wurtzite AlN in P63mc, No. 186, P at an interstitial site (P_i); DD-RSH-CAM (remark: a lower state may be missing; this method missed its lab check); q_max (stable charge states) 5 e
bulk AlF3 in R-3c, etch reaction AlF3(s) + N2H4(g) → AlF3(N2H4)(g); HSE06-D3(BJ)//r2SCAN+rVV10 (remark: only r2SCAN+rVV10 has a lab check's verdict); ΔE_rxn per atom removed (overall reaction) 1.33 eV
gas-phase protolysis Ru(EtCp)2 + N2H4 → Ru(NH2NH)(EtCp) + EtCpH, EtCpH: 1-ethylcyclopentadiene; transition-state theory with Eckart tunneling on ωB97M-V//ωB97X-D3(BJ) (remark: this method missed its lab check on rates; part of the path wasn't followed, so the barrier may be higher); log10 of the reaction efficiency k/k_coll at 100 °C in the high-pressure limit -34.2; log10 of the reaction efficiency k/k_coll at 200 °C in the high-pressure limit -28.2; log10 of the reaction efficiency k/k_coll at 300 °C in the high-pressure limit -24.3; log10 of the reaction efficiency k/k_coll at 400 °C in the high-pressure limit -21.5
reaction IrO(hfac)* → Ir(hfac)* + O* on Ir(211), hfac: hexafluoroacetylacetonate; RPBE//rev-vdW-DF2 (remark: this method puts whole depositions too far uphill); reaction energy with each species adsorbed separately -0.69 eV
gas-phase reaction GaH2F → GaH + HF; transition-state theory on CCSD(T)//PBE0-D3(BJ) (remark: not checked against measurements); log10 k∞ (s⁻¹) at 200 °C -12.4; log10 k∞ (s⁻¹) at 300 °C -7.9; log10 k∞ (s⁻¹) at 400 °C -4.6
the gas-phase reaction Al(NEt2)3 + H2O → Al(NEt2)2(OH) + HNEt2; transition-state theory on ωB97M(2)//PBE0-D3(BJ) (remark: not checked against measurements; the saddle lies below the separated products; the reactants first form a complex; the barrier from the reactants' complex may be much higher); log10 of the pseudo-first-order rate coefficient (s⁻¹) at 300 °C under 100 Pa of the co-reactant 6.2; log10 of the pseudo-first-order rate coefficient (s⁻¹) at 400 °C under 100 Pa of the co-reactant 5.6
ZrHfO4 in Pc, No. 7, hafnium–oxygen divacancy (Vac_Hf–Vac_O), ordered alloy, ground-state structure in each charge state; r2SCAN (remark: not checked against measurements); lowest diagonal component of the elastic dipole tensor in its principal axes, for charge state -2 and a Fermi level at the valence band edge (positive if it swells the crystal) 1.3 eV; second-largest principal value of the elastic dipole tensor Pij at q = -2 with the Fermi level at the valence band edge (positive sign for expansion) 7.4 eV; most positive principal value of the elastic dipole tensor for charge state -2, Fermi level pinned at the VBM (positive for an expansive defect) 14.8 eV
perovskite SrSnO3, (111) film at 0% biaxial strain, space group Pnma; r2SCAN+rVV10 (remark: not checked against measurements); average Sr bond length 2.672 Å; minimum Sr bond distance d_min 2.509 Å; ECN of Sr 8.4; largest deviation of Sr from its ideal lattice site 0.16 Å; average Sn bond length 2.057 Å; minimum Sn bond distance d_min 2.056 Å
(110) RuAl with 1.0 F nm⁻² on its terrace, etch step *AlF2 + *F → AlF3(g) (the Al is an adatom, and takes F from the terrace), 1.00 nm² surface cell; r2SCAN+rVV10 (remark: r2SCAN+rVV10's magnetism here may be an artefact); Bader charge on the reacting Ru atom in the transition state -2.01 e; Bader charge on the reacting F atom in the transition state -0.89 e
amorphous SiOCN with 11% H (modelled as Si40O40N18C10H14), reaction Si-O + HF → Si-F + H-O of one molecule with one Si-O bond, at one 1.64 Å bond picked for a low product, with the attacked Si bonded to 3 O and 1 C, and the leaving O to 2 Si at an angle of 144° to the bond; r2SCAN on r2SCAN+rVV10 geometries (remark: not checked against measurements; the glass is a bond-switching model); pre-reaction complex (PRC) formation energy from the free gas molecule and the empty glass host 0.52 eV
protonolysis reaction InF3(g) + HCOOH(g) → In(HCOO)F2(g) + HF(g); PBE0-D3(BJ)//ωB97X-D3(BJ) (remark: the same calculation in ωB97M-V missed its lab check on activation energies; the saddle lies below the separated products); activation enthalpy at 298 K relative to the separated reactants on the singlet surface -89.8 kJ mol⁻¹
the gas-phase dissociative electron attachment e⁻ + WO2Et2 → W(O)Et2⁻ (rearranged) + O; r2SCAN-D4//ωB97X-D3(BJ) (remark: not checked against measurements); Eth (thermochemical, 0 K) 5.68 eV
MeSO3H adsorbed on amorphous Al2O3 with 7.2 OH per nm², coverage 0.90 per nm², reacted: split into CH3SO3 (on Al) and H (on O), 1 O-H bond opened; ωB97M-V//r2SCAN+rVV10 (remark: not checked against measurements; one small patch, and a learned potential made the glass; the surface is metastable, as it has a lower form; other products may be lower); reactive adsorption energy E_ads vs. gas-phase adsorbate (more negative = stronger binding) -2.24 eV
aqueous cleavage of the Si-N bond of SiF3-N(SiH3)2 (a cluster model of silicon nitride) by HO2⁻ (keeping its O-O bond), 1 M etchant, 3 more waters treated explicitly, associative channel; LC-ωPBE-D3(BJ)/SMD//B3LYP-D4 (remark: this method missed its lab check); ΔG(TS4) vs. separated reactants (Si–N cleavage, 25 °C) -44.5 kJ mol⁻¹; G(product complex) − G(separated reactants) at 25 °C -79.0 kJ mol⁻¹
gas-phase ion-pair dissociation e⁻ + AlClBr → AlBr⁺ + Cl⁻ + e⁻; B2GP-PLYP-D3(BJ)//ωB97X-D3(BJ) (remark: not checked against measurements); Eth (thermochemical, 0 K) 8.45 eV
isolated Ti adatom on O-terminated TiN(111) (a full O monolayer in place of the next N layer); transition-state theory on r2SCAN+rVV10 (remark: this method missed its lab check on barriers; an idealized termination); hop frequency per pathway in the easiest direction at 25 °C 4.5e-07 s⁻¹; hop frequency per pathway in the easiest direction at 100 °C 0.0035 s⁻¹; hop frequency per pathway in the easiest direction at 250 °C 95 s⁻¹; hop frequency per pathway in the easiest direction at 400 °C 28000 s⁻¹
amorphous oxide with a metal composition of In:Ga:Zn = 3:1:2, O atom (bonded to 2 In and 1 Zn; to 3 In and 1 Zn without the defect; 2.74 Å from the defect) at interstitial H (charge +1; as a hydroxyl; nearest metals Zn at 2.5 Å, Ga at 2.5 Å, In at 2.6 Å, In at 2.8 Å and In at 2.9 Å); r2SCAN (remark: not checked against measurements; a learned potential made the glass; without the cell's charged background, about 0.2 eV higher per unit of positive charge; with the core hole its sign may differ); initial-state oxygen 1s core-electron binding energy minus its mean value in the film without defects -0.03 eV; initial-state oxygen 1s core-electron binding energy minus that of the same atom without the defect 0.28 eV
amorphous InGaZnO4 with a low mass density of 5.24 g cm⁻³, O atom (bonded to 4 In at 2.16 to 2.23 Å), pristine structure from quench run 8; LAK on r2SCAN geometries (remark: such values missed their lab check; a learned potential made the glass); ¹⁷O quadrupolar coupling constant C_Q 1.69 MHz
wurtzite ZnO in P63mc, P on Zn's site, charge +3, C3v symmetry, local vibrational mode: the highest of 3 found about its light atoms, 2-fold degenerate; r2SCAN (remark: further local modes may be missing); fraction of the mode's kinetic energy localized on the defect's P atom 0.46; proportion of the vibrational mode's kinetic energy carried by an O neighbour 1.57 Å away from the P of the defect (greatest share of 3 such neighbours) 0.18; fraction of the mode's kinetic energy on an O atom 1.57 Å from the defect's P (2nd largest fraction among 3 such atoms) 0.18; fraction of the mode's kinetic energy on an O atom 1.57 Å from the defect's P (3rd largest fraction among 3 such atoms) 0.16
Se vacancy with added 2 F near the interface of amorphous HfO2 on monolayer WSe2, z = 1.6 Å into the WSe2 monolayer, with z = 0 at interface 1; HSE06+D3(BJ) (remark: one site in one model); net spin magnetic moment in charge state -1 1 μ_B; largest Hirshfeld-projected spin on any one atom, an W atom, charge state -1 0.78 μ_B
wurtzite AlN with In on 33.3% of the cation sites, (0001) film at -3% biaxial strain, one quasi-random Al32In16N48 cell, uniform polarization reversal through the layered hexagonal structure; r2SCAN+rVV10 (remark: not checked against measurements); energy barrier to polarisation reversal, ΔEb 691.9 meV per formula unit; relative energy of the reversed state (initial state = 0, dopants not redistributed) -0.2 meV per formula unit; half of the polarisation reversal 2P_s along the c-axis 140.0 μC/cm²
isolated Mo adatom at an Si-alloyed close-packed step edge on Mo(110) (Si in alternate edge sites); PBEsol (remark: the adatom is metastable, as it's lower once it enters or rearranges the surface; the added element's arrangement is assumed); energy change on moving from the terrace to the foot of the step -0.456 eV
Ge-H bond cleavage in Ge(SiH3)(OH)2-H (SiGe cluster model) by aqueous OH⁻, 1 M etchant, 3 more waters treated explicitly, associative channel; DLPNO-CCSD(T)/CBS//B3LYP-D4 plus ωB97M-V/SMD solvation (remark: this method missed its lab check; ωB97M-V's barriers for Ge and SiGe are far above those from measured etch rates); ΔG‡(25 °C, largest rise from reactants or any earlier minimum) 98.3 kJ mol⁻¹; decadic logarithm of the Eyring–Polanyi rate per bond in s⁻¹ at 25 °C with etchant at 1 mol dm⁻³ -4.4
zinc-blende ZnS(110), with one H2S for each top Zn, a third of them split into SH and H, etch step *Zn + *SH + HBr(g) → *Zn-Br + H2S(g) (HBr turning SH into H2S), 1.22 nm² surface cell; r2SCAN+rVV10 (remark: the reference surface relaxed to a lower form; the saddle covers only part of the step); zero-point correction to the activation barrier (from an intermediate) 0.01 eV; zero-point correction to the apparent activation barrier, measured from the separated reactants 0.07 eV